PBEsol+D3(BJ) run on indium(III) bromide (space group No. 12), 2D form, 1 monolayer finished: VBM depth below vacuum = 7.3 eV